DFT results

We ran optB88-vdW on rev-vdW-DF2 geometries on an ordered monolayer of the phosphonic acid C11H23O3P (R-PO(OH)2 → RPO3H* + ½ H2, R = undec-10-enyl) on Ni(111) (clean surface) (3.21 molecules per nm², 1 per cell) (remark: this kind of calculation missed its lab check; such changes were mostly too negative; noisy by about 0.05 eV) and found that its change in work function on coating is -0.77 eV.
When an ordered monolayer of the carboxylic acid C7H6O2 (R-COOH → RCOO* + ½ H2, R = phenyl) on Ir(111) (clean surface) (4.49 molecules per nm², 2 per cell) is calculated with rev-vdW-DF2 (remark: this kind of calculation missed its lab check; such changes were mostly too negative), the change in work function on coating is -2.34 eV.
When an ordered monolayer of the thiol C7H8S (R-SH → RS* + H*, R = benzyl, H* on a surface anion) on bare α-Al2O3(0001) (2.56 molecules per nm², 1 per cell) is calculated with r2SCAN+rVV10 on rev-vdW-DF2 geometries (remark: this kind of calculation missed its lab check; such changes were mostly too negative), the change in work function on coating (the step in the vacuum level, with no band bending) is -0.91 eV.
When an ordered monolayer of the phosphonic acid C10H6F17O3P (R-PO(OH)2 → RPO3H* + ½ H2, R = 1H,1H,2H,2H-perfluorodecyl) on bare Cu(110) (2.79 molecules per nm², 1 per cell) is calculated with r2SCAN+rVV10 on rev-vdW-DF2 geometries (remark: this kind of calculation missed its lab check; such changes were mostly too negative; a thicker slab binds a little more weakly), the change in work function on coating is 0.12 eV.
When an ordered monolayer of the phosphonic acid C6H6F9O3P (R-PO(OH)2 → RPO3H* + H*, R = 1H,1H,2H,2H-perfluorohexyl, H* on a surface anion) on pristine anatase TiO₂(101) (3.45 molecules per nm², 2 per cell) is calculated with rev-vdW-DF2 (remark: this kind of calculation missed its lab check; such changes were mostly too negative), the change in work function on coating (the step in the vacuum level, with no band bending) is 0.44 eV.
When an ordered monolayer of the carboxylic acid C13H23F3O2 (R-COOH → RCOO* + ½ H2, R = 12,12,12-trifluorododecyl) on Al(111) (clean surface) (3.63 molecules per nm², 1 per cell) is calculated with rev-vdW-DF2 (remark: this kind of calculation missed its lab check; such changes were mostly too negative; a thicker slab binds a little more weakly), the change in work function on coating is -0.36 eV.
We ran r2SCAN+rVV10 on rev-vdW-DF2 geometries on an ordered monolayer of the amine C12H27N (R-NH2 → RNH2*, R = dodecyl) on Ag(111) (clean surface) (4.63 molecules per nm², 1 per cell) (remark: this kind of calculation missed its lab check; such changes were mostly too negative) and found that its change in work function on coating is -2.47 eV.
We ran BEEF-vdW on rev-vdW-DF2 geometries on an ordered monolayer of the silanetriol C8H20O3Si (O-H* + R-Si(OH)3 → O-Si(OH)2R* + H2O, R = octyl) on hydroxylated monoclinic ZrO₂ (1̄11) with a bridging OH coverage of 4.5 per nm² (4.51 molecules per nm², 2 per cell) (remark: this kind of calculation missed its lab check; such changes were mostly too negative; the silanes aren't cross-linked; includes a rearrangement of the surface) and found that its change in work function on coating (the step in the vacuum level, with no band bending) is 0.05 eV.
We ran optB88-vdW on rev-vdW-DF2 geometries on an ordered monolayer of the phosphonic acid C7H9O3P (R-PO(OH)2 → RPO3H* + ½ H2, R = benzyl) on Ta(110) (clean surface) (4.35 molecules per nm², 2 per cell) (remark: this kind of calculation missed its lab check; such changes were mostly too negative; noisy by about 0.05 eV) and found that its change in work function on coating is -2.37 eV.
When an ordered monolayer of the sulfonic acid C6H6O3S (R-SO3H → RSO3* + ½ H2, R = phenyl) on Rh(111) (clean surface) (4.6 molecules per nm², 2 per cell) is calculated with optB88-vdW on rev-vdW-DF2 geometries (remark: this kind of calculation missed its lab check; such changes were mostly too negative; noisy by about 0.05 eV), the change in work function on coating is -2.75 eV.
When an ordered monolayer of the phosphonic acid C11H26NO3P (R-PO(OH)2 → RPO3H* + H*, R = 11-aminoundecyl, H* on a surface anion) on clean (001) surface of monoclinic HfO₂ (2.53 molecules per nm², 2 per cell) is calculated with r2SCAN+rVV10 on rev-vdW-DF2 geometries (remark: this kind of calculation missed its lab check; such changes were mostly too negative; the surface may rebuild to a lower form; protons moved, so the layer isn't quite the equation's product; includes a rearrangement of the surface), the change in work function on coating (the step in the vacuum level, with no band bending) is -1.88 eV.
When an ordered monolayer of the amine C6H7N (R-NH2 → RNH2*, R = phenyl) on Mo(110) (clean surface) (4.09 molecules per nm², 2 per cell) is calculated with BEEF-vdW on rev-vdW-DF2 geometries (remark: this kind of calculation missed its lab check; such changes were mostly too negative), the change in work function on coating is -1.99 eV.